IrAlSi [Amm2, orthorhombic] was studied in r²SCAN, where its cell volume per atom equals 14.5 Å³/atom. Within r2SCAN+rVV10, Ca2CoSi [R3m] is found to have a d ln M/d ln V of 7.15 and a bulk modulus of 31.2 GPa.